DFT results

rhombohedral InGaAl2O6 (R3) (-1.2% equibiaxial strain in (0001)) was studied in DFT (PBEsol) (remark: doubtful), where its hole conductivity effective mass (directional harmonic mean) equals 1.691 m_e.
cubic KBaTiBiO6 (F-43m) (under 12 GPa) was studied in GLLB-SC (remark: doubtful), where its hole conductivity effective mass (directional harmonic mean) equals 1.364 m_e.
tetragonal BaSrScTaO6 (P4/nmm) was studied in DFT (PBE) (remark: doubtful), where its hole conductivity effective mass (directional harmonic mean) equals 1.281 m_e.
Within rVV10, YNbO4 (P-4m2) (at 2 GPa) (remark: doubtful) is found to have a hole conductivity effective mass (directional harmonic mean) of 1.377 m_e.